First-principles data

B1 MgO, arsenic replacing magnesium, uncharged, spin magnetic moment 1 μB by PBEsol -> smallest eigenvalue of the on-site force-constant matrix of As 8.4 eV/Å², intermediate principal value of the onsite force-constant tensor Φii of the arsenic atom 8.4 eV/Å², on-site force constant of As along the stiffest direction 16.9 eV/Å²
aqueous conversion of [Ga(C4H13N3)(H2O)3]³⁺ (octahedral, singlet, ligand bound by 3 amine N) to [Ga(C4H14N3)(OH)(H2O)3]³⁺ (octahedral, singlet, ligand bound by 2 amine N, protonated at amine N), balanced by liquid water; ligand, in any protonation state: diethylenetriamine by PBE0-D3(BJ)/SMD//B3LYP-D4 with no outer waters (remark: not checked against measurements) -> ΔG° at 25 °C 0.8 kJ mol⁻¹
dimerized Si0.5Ge0.5(100)-(2×1) with all dimer atoms singly capped by fluorine, etch step (*Ge)(*Si)(*SiF)GeF + HF(g) → (*Ge)(*Si)GeF2 + *SiHF (HF breaking the Ge-Si dimer bond), at the reacting Ge, whose initial neighbours F, Si, Si and Ge sit at 1.75, 2.40, 2.47 and 2.44 Å, with cleavage of the 2.47 Å bond, lateral cell area 1.22 nm² by HSE06-D3(BJ)//r²SCAN+rVV10 with a ωB97M-V cluster correction (remark: not checked against measurements; one random arrangement of the alloy) -> pre-reaction adsorption energy (negative = favorable) -0.49 eV, energy change on forming the product from the separated reactants -0.82 eV
bilayer of GaSe-type GaInS2 (S-Ga-In-S from the bottom) on ZrS2 in AbC CaaC stacking, sites labeled bottom to top, uppercase for anions and lowercase for cations, strained to the same lattice parameter by LDA (remark: not checked against measurements) -> energy relative to AbC AbbA stacking 71.71 meV per unit cell, vertical separation between the closest atomic planes of neighboring layers 3.495 angstrom, electrostatic potential step Δφ across the slab (vacuum above minus below) -213.0 mV
gas-phase formation of Nb(NH2NH)(CH3)3Cl and HCl from Nb(CH3)3Cl2 and N2H4 by protonolysis by ωB97M-V//ωB97X-D3(BJ) -> Eckart tunnelling factor κ at 100 °C for the highest TS 1.3, Eckart tunnelling factor κ at 200 °C for the highest TS 1.2, Eckart tunnelling factor κ at 300 °C for the highest TS 1.1, Eckart tunnelling factor κ at 400 °C for the highest TS 1.1
H–Ge(100)(2×1) with one Ge–H bond per dimer atom, Si atom (in SiH3; bonded to 3 H, and to Ge of the surface) of the adsorbed product of the step Ge-H* + SiH3(NiPr2) → Ge-SiH3* + HNiPr2, θ = 0.78 nm⁻² by r²SCAN ΔSCF on r²SCAN+rVV10 geometries (remark: not checked against measurements; the product may have lower forms) -> Si 2p3/2 core-level shift with respect to gaseous SiH3(NiPr2) (its Si bound to 3 H and N) -1.66 eV, Si 2p3/2 initial-state shift with respect to Si bound to 3 H and N in the gas-phase SiH3(NiPr2) molecule 0.52 eV, final-state (screening) contribution to the Si 2p3/2 core-level shift relative to Si bonded to 3 H and N in gaseous SiH3(NiPr2) -2.18 eV
beta-SiC, complex formed by aluminum replacing silicon and a carbon-on-silicon antisite, 3C polytype, charge 0, spin 1/2, about Cs symmetry, nucleus: Al with 4 C at 1.95 to 2.19 Å, part of the defect, 2.19 Å from the atom with the most spin by DD-PBE0 on HSE06 geometries -> ²⁷Al quadrupolar coupling constant 16.7 MHz, integrated spin magnetization in the atom's Voronoi volume 0.051 electrons
Mo((CH3)3CN)2Cl2 adsorbed on Mo(110) precovered with 5.7 CH3 per nm², periodic surface cell of 1.75 square nanometres by r²SCAN+rVV10//rev-vdW-DF2 (remark: the same calculation in rev-vdW-DF2 missed its lab check on clean surfaces; a ligand has nearly left the adsorbed molecule; an adsorbed state may be short-lived; it may split as it lands) -> adsorption energy penalty vs. the clean surface (positive = weaker binding) 3.19 eV
ZnInGaO4 in R3m, Pb on Ga's site, ordered model, charge +1, no free-carrier scattering, averaged over directions by r²SCAN + T-matrix and Boltzmann transport (remark: this method missed its lab check on dopants that give free carriers; the defect's scattering is probably a little low; the real, disordered material conducts heat much less well) -> κL at 300 K with 1 × 10¹⁷ defects/cm³ 24.0 W/(m·K), κph (T = 300 K, n_def = 1 × 10¹⁸ cm⁻³) 23.9 W/(m·K), phonon thermal conductivity at 300 K and a defect density of 1 × 10¹⁹ cm⁻³ 22.9 W/(m·K), lattice contribution to the thermal conductivity at 300 K with 1 × 10²⁰ defects per cm³ 18.1 W/(m·K), lattice part of the thermal conductivity at 300 K with 1 × 10²¹ defects per cm³ 9.89 W/(m·K)
monoclinic ZrO2 in P21/c, technetium replacing zirconium, charge +1, spin 1, about C1 symmetry, nucleus: Zr with 7 O at 2.04 to 2.28 Å, 3.43 Å from the atom with the most spin by DD-PBE0 on HSE06 geometries (remark: hardly checked against measurements for such a metal; the isotropic part is numerically unsure by about 3 MHz; the isotropic part lacks core polarization) -> a_iso(⁹¹Zr) -6.18 MHz
α-Al2O3 in R-3c, interstitial Ni, charge +1, spin 1/2, about Ci symmetry, nucleus: Ni with 6 O at 2.01 to 2.13 Å and 2 Al at 2.18 Å, part of the defect and with the most spin by PBEsol on HSE06 geometries -> integrated spin magnetization in the atom's Voronoi volume 0.836 electrons
B4C in Cm, interstitial sodium atom by DD-RSH-CAM (remark: this charge state isn't settled) -> minimum Na–B interatomic distance in charge state -3 2.03 angstrom
TaC in Fm-3m, suspended (111)-oriented film, 0.39 nm in thickness,, 3 atomic layers, Ta-terminated on both sides, T = 300 K, transport along [1-21] by PBEsol on rescaled r²SCAN geometries (remark: not checked against measurements) -> ballistic-limit G/W (chemical potential shift Δμ = -0.2 eV) 6.44 G₀/nm, ballistic-limit G/W (chemical potential shift Δμ = -0.1 eV) 5.83 G₀/nm, ballistic-limit G/W (chemical potential shift Δμ = +0.1 eV) 5.30 G₀/nm, ballistic-limit G/W (chemical potential shift Δμ = +0.2 eV) 4.54 G₀/nm
shorted metal-ferroelectric-metal structure of Pca2_1 HfO2(111) with Ru(0001) as top and bottom electrodes, 6 cation planes thick, hcp Ru strained to fit the film, abrupt single-domain model, polarization counted from cubic fluorite, with 1/2 N added for each outermost cation at its top interface, at the bottom electrode by PBEsol with a finer k-mesh on r²SCAN+rVV10 geometries (remark: the same calculation in r2SCAN+rVV10 missed its lab check; includes any change in the interface's bonding) -> ΔφBn on switching P from pointing toward the electrode to pointing away from it -0.13 eV
a-InZnO (In:Zn = 2:1), O atom (of a hydroxyl; neighbours In at 2.25 Å (which has 6 O), In at 2.29 Å (6 O), In at 2.30 Å (6 O); H at 0.983 Å; 0.98 Å from the defect) at interstitial H (charge +1; as a hydroxyl; nearest metals Zn at 2.4 Å, In at 2.5 Å, In at 2.6 Å, In at 2.7 Å and Zn at 2.8 Å) by LAK with a full core hole on r²SCAN geometries (remark: such values missed their lab check; a learned potential made the glass) -> change in oxygen K-edge X-ray absorption onset energy from that of the same atom without the defect 2.29 eV, O K-edge XANES centroid shift (same atom, with defect minus without) 0.87 eV
O vacancy with added N near the amorphous Al2O3/amorphous InGaZnO4 interface, within non-crystalline Al2O3, 0.6 Å from interface no. 1 by HSE06 (remark: one site in one model; the passivant doesn't stay bonded at the defect; its depth differs with its charge) -> integrated spin density in charge state +4 1 μ_B, length of the shortest bond formed by the N atom, with O, charge state +4 1.345 angstrom, Q(N) from IAO analysis, charge state +4 0.11 e, largest atomic Hirshfeld spin population, on N, charge state +4 0.63 μ_B
a-SiO2 surface with OH coverage of 4.1 nm⁻², etch step (*O)SiF3 + Cl2(g) → *OCl + SiClF3(g) (Cl2 breaking the last Si-O back bond; once the site has reacted with 1 HF), initial coordination shell of the reacting Si: 3 F at 1.56, 1.57 and 1.58 Å plus 1 O at 1.59 Å, scissile bond 1.59 Å, supercell area 1.45 nm² by HSE06-D3(BJ)//r²SCAN+rVV10 with a ωB97M-V cluster correction (remark: r2SCAN+rVV10 missed its lab check on barriers; a lower path may exist; one patch of a glass that a learned potential made; one site of one small amorphous model; the surface is metastable, as it has a lower form) -> forward barrier from the adsorbed state 3.85 eV, TS energy relative to isolated reactants 3.52 eV, reverse barrier from the adsorbed products 2.37 eV, ΔE_overall (maximum of later-state minus earlier-state energy, incl. desorption) 3.85 eV
Ni3Si in Pm-3m, Cd migration by the interstitial mechanism by r2SCAN (remark: not checked against measurements) -> migration energy for three-dimensional diffusion 2.03 eV, highest saddle-point energy along the Cd diffusion path relative to bulk Cd 7.42 eV
decomposition of SiH2Cl2* to SiH2Cl* + Cl* over silicon-terminated TaSi2(10-12) with preadsorbed iodine (6.5 atoms/nm²), periodic surface cell of 1.53 square nanometres by harmonic transition-state theory on rev-vdW-DF2 (remark: this method missed its lab check on clean surfaces' barriers; the surface itself rearranges; an adsorbed state may be short-lived; the layer rearranges into a higher form than its reference, and a lower one may exist; the search may have missed a lower arrangement of the layer) -> log10(k_rev/s⁻¹) at 300 °C, per site at unit coverages 6.9
amorphous multicomponent oxide with In, Ga and Zn cations in a mole ratio of 5:1:6, O atom (bonded to 1 In, 1 Ga and 2 Zn; 3.04 Å from the defect) at an O vacancy holding one H (charge +1; as H on metal; the missing O was bonded to 4 Zn; nearest metals Zn at 1.9 Å, Zn at 1.9 Å, Zn at 1.9 Å, Zn at 2.2 Å and Ga at 3.4 Å) by LAK on r²SCAN geometries (remark: such values missed their lab check; a learned potential made the glass) -> ¹⁷O quadrupole coupling constant (C_Q) 1.93 MHz
the reaction Ru(CH2CHCHCH2)(PhEt)* → Ru(CH2CHCHCH2)* + PhEt* on Ru(0001) precovered with 7.5 H per nm², 1.59 nm² cell, PhEt: ethylbenzene by rev-vdW-DF2 (remark: this method missed its lab check on clean surfaces' barriers) -> saddle-point energy with respect to the gaseous reactant -3.18 eV, ΔETS relative to the clean surface (gas-phase reference for both) 0.09 eV
vapor-phase NH3 addition to CrO2Cl2 producing Cr(NH2O)(OH)Cl2 by PBE0-D3(BJ)//ωB97X-D3(BJ) (remark: not checked against measurements) -> enthalpy change of the reaction at 298 K -90.3 kJ mol⁻¹
a-InZnO (In:Zn = 5:1), O atom (bonded to 4 In; 2.91 Å from the defect) at an O vacancy (charge +2; the missing O was bonded to 3 In; nearest metals In at 2.3 Å, In at 2.5 Å, In at 2.8 Å, In at 3.2 Å and In at 3.2 Å) by LAK on r²SCAN geometries (remark: such values missed their lab check; a learned potential made the glass) -> ¹⁷O quadrupole coupling constant (C_Q) 2.68 MHz
a free-standing (110) film of 8 cation layers cut from monoclinic (P21/c) Hf0.5Zr0.5O2, Hf and Zr in alternate planes, with 1 NH3 taken up on each face per 38 Å² cell by r²SCAN+rVV10 (remark: not checked against measurements; sensitive to the arrangement of H) -> cation layer 7 effective coordination number (layers numbered from the higher-vacuum-level side) 6.6, cation layer 8 effective coordination number (layers numbered from the higher-vacuum-level side) 5.8